DFT results

When neutral Vac_Rh in VRh3 [P6_3/mmc, hexagonal] (24 atoms per supercell) is calculated with DFT-PBEsol, the density of states within about 0.4 eV of the Fermi level is 0.839 states/eV per atom.
When neutral V_Ba in BaPtAl6 [P4/mmm, tetragonal] (32 atoms per supercell) is calculated with DFT-r2SCAN, the density of states within about 0.4 eV of the Fermi level is 0.320 states/eV per atom.
When PtSeTe [C2/m] is calculated with r2SCAN+D3(BJ), the density of states within about 0.4 eV of the Fermi level is 0.320 states/eV per atom.
When Nb3WMo2 [Cmmm, orthorhombic] is calculated with BEEF-vdW, the density of states within about 0.4 eV of the Fermi level is 0.719 states/eV per atom.